DFT results

We ran optB88-vdW//rev-vdW-DF2 on an atomic N overlayer on Al/Cu-terminated η2-CuAl(001) (b < c < a setting) (surface cell area 1.23 nm²) (remark: not checked against measurements) and found that its mean reaction energy per adsorbate for forming the adlayer from N2(g), at 0.8 nm⁻² is -0.54 eV. We ran rev-vdW-DF2 on OH adsorbed on the θ-phase CuAl2 (101) surface, Al/Cu-terminated (surface cell area 1.41 nm²) (remark: not checked against measurements) and found that its adlayer formation energy per adsorbate at 0.7/nm², with gaseous H2O and H2 as reference states is -1.19 eV. When an adlayer of dmap on Al-terminated NiAl(100) (1.49 nm² cell, dmap: 1-dimethylamino-2-propoxide) is calculated with RPBE//rev-vdW-DF2 (remark: not checked against measurements), the adsorbate formation energy, averaged over the adlayer at 0.7/nm², with respect to CH4(g), H2O(g), NH3(g) and H2(g) is 4.25 eV, the adsorbate formation energy, averaged over the adlayer at 1.3/nm², with respect to CH4(g), H2O(g), NH3(g) and H2(g) is 4.40 eV, the adsorbate formation energy, averaged over the adlayer at 2.0/nm², with respect to CH4(g), H2O(g), NH3(g) and H2(g) is 4.63 eV, the adsorbate formation energy, averaged over the adlayer at 2.7/nm², with respect to CH4(g), H2O(g), NH3(g) and H2(g) is 4.98 eV, the adsorbate formation energy, averaged over the adlayer at 3.3/nm², with respect to CH4(g), H2O(g), NH3(g) and H2(g) is 5.03 eV and the adsorbate formation energy, averaged over the adlayer at 4.0/nm², with respect to CH4(g), H2O(g), NH3(g) and H2(g) is 5.22 eV. When an adlayer of BH on Ir(100) (1.19 nm² cell) is calculated with optB88-vdW//rev-vdW-DF2, the adlayer formation energy per adsorbate at 14.3/nm², with gaseous BH3 and H2 as reference states is -2.07 eV, the adlayer formation energy per adsorbate at 15.9/nm², with gaseous BH3 and H2 as reference states is -1.96 eV and the adlayer formation energy per adsorbate at 21.0/nm², with gaseous BH3 and H2 as reference states is -1.59 eV. We ran r2SCAN+rVV10//rev-vdW-DF2 on SiCl-covered Rh(100) (surface cell area 1.16 nm²) (remark: at best metastable in rev-vdW-DF2; a forced packing, past saturation) and found that its mean formation energy per adsorbate at 11.2 per nm², referenced to SiH4(g), HCl(g) and H2(g) is -3.03 eV.